DFT results

formula	space group	case	functional	remark	substitution energy [eV]
As2Ga4InSb3	F222, orthorhombic	substitutional germanium on the gallium site (site 2 of 2), 1 out of 12	HSE06 hybrid DFT	doubtful: it includes the strain energy of another functional's geometry	1.4
AsMg2P3Sn2	C2, monoclinic	substitutional silver on the magnesium site, 1 out of 12	TM	doubtful: it includes the strain energy of another functional's geometry	2.4
BeO	P42/mnm	Se substituting for Be, 1 in 16	DFT-LDA	doubtful: it includes the strain energy of another functional's geometry	9.9
TiAlN2	I-42d	Zn substituting for Al, 1 in 8	OFR2	doubtful: it includes the strain energy of another functional's geometry	1.3
Al5As4Ga3P4	P1, triclinic	substitutional silicon on the gallium site (site 3 of 3), 1 out of 6	PET-OMAD-S (machine-learned potential)	-	0.6
CdHg2SSe2	Cm, monoclinic	substitutional chlorine on the sulfur site, 1 out of 6	r2SCAN+D4	doubtful: it includes the strain energy of another functional's geometry	-0.1
Ag3GeSi2Y3	P31m, trigonal	substitutional arsenic on the silicon site, 1 out of 6	vdW-DF-C09	doubtful: it includes the strain energy of another functional's geometry	-0.8
Ag4Ba2InSn3	C222, orthorhombic	substitutional aluminum on the tin site (5-fold site), 1 out of 9	r2SCAN meta-GGA	-	0.5
GeSSe7Sn3	P3m1, trigonal	substitutional bismuth on the selenium site (site 6 of 7), 1 out of 21	PET-OMat-S+D3(BJ) (machine-learned potential)	-	1.0
Ca2AgCu4As3	C222	Se substituting for As (4-fold site), 1 in 9	r2SCAN meta-GGA	-	-0.1
InPd	Pm-3m, cubic	substitutional hafnium on the indium site, 1 out of 16	DFT (PBEsol)	-	-0.6
Pt3Se5Te3V	P3m1, trigonal	substitutional sulfur on the tellurium site (site 2 of 3), 1 out of 9	r2SCAN+D3(BJ)	-	-0.2
Mo3O8Zn2	P6_3mc, hexagonal	substitutional vanadium on the zinc site (4-fold site), 1 out of 4	DFT (PBEsol)	doubtful: a label or description may not fit the structure that was computed	-0.7
epsilon-GaSe	-	substitutional carbon on the selenium site (site 1 of 2), 1 out of 16	MACE-MPA-0+D3(BJ) (machine-learned potential)	-	4.2
C4SiTaZr2	P3m1, trigonal	substitutional gallium on the silicon site, 1 out of 4	HSE06 hybrid DFT	doubtful: it includes the strain energy of another functional's geometry	0.0
GeLa2Ru2Si	P4mm, tetragonal	substitutional lead on the silicon site, 1 out of 4	DFT (PBEsol)	-	1.8